First-principles data

formula; system; theory; remark; valence band edge of the top half of the slab, referenced to the vacuum level [eV]; LUMO level of the upper half of the slab relative to vacuum [eV]
hydroxylated monoclinic ZrO2(001), with 7.5 bridging OH per nm², after adsorbing 0.9 HCl per nm²; 1.07 nm² cell; HSE06//r²SCAN+rVV10; -; -7.63; -2.42
F-decorated α-quartz SiO₂(0001) (9.7 per nm²) after adsorption of 1.4 HF per nm²; lateral cell area of 1.44 nm²; r²SCAN+rVV10; a rebuilt layer, which a real surface needn't reach; -8.18; -1.90
diamond(100)-(2×1), with one H on each dimer atom, after replacing 15.8 H per nm² by Br; lateral cell area of 1.01 nm²; r²SCAN+rVV10; "a rebuilt layer, which a real surface needn't reach; this method missed its lab check on level shifts"; -5.46; -4.04
half-OH, half-H terminated Ge(100)-(2×1) surface (one of each per dimer, every OH on the same side of the row) with Cl in place of 1.6 OH per nm²; lateral cell area of 1.28 nm²; r²SCAN+rVV10; this method missed its lab check on level shifts; -5.63; -4.25
TiO₂-terminated tetragonal SrTiO₃(001), initially clean, with 9.9 HCl nm⁻² adsorbed; lateral cell area of 1.21 nm²; r²SCAN+rVV10; a rebuilt layer, which a real surface needn't reach; -7.94; -5.67
initially clean AlN(10-10) after adsorption of 8.6 F atoms per nm²; lateral cell area of 0.93 nm²; r²SCAN+rVV10; a rebuilt layer, which a real surface needn't reach; -9.44; -4.20
reconstructed fluorinated h-La₂O₃(0001) with F, after substitution of 0.8 O nm⁻² by 2 F apiece; lateral cell area of 1.20 nm²; HSE06//r²SCAN+rVV10; -; -7.01; -0.90
a rearranged form of fluorinated monoclinic HfO2(-111), with F, after adsorbing 1.5 HF per nm²; 1.31 nm² cell; HSE06//r²SCAN+rVV10; a rebuilt layer, which a real surface needn't reach; -10.64; -3.81